First-principles data

Formula; System; Method; Remark; Trap depth Ec − Et (0/1+) [eV]; Trap depth Ec − Et (1−/0) [eV]; Trap level Et − Ev (0/1+) [eV]; Trap level Et − Ev (1−/0) [eV]
N_O in amorphous In-Ga-Zn-O (In:Ga:Zn = 2:2:1); on the O site with neighbors In (2.12 Å), Zn (2.13 Å), In (2.19 Å) and In (2.25 Å) in the pristine host; DFT-r2SCAN; "a learned potential made the glass; not checked against measurements, and a related check on crystals missed; a single hole may be bound too weakly; one site in one model"; 0.47; 0.85; 0.80; 0.43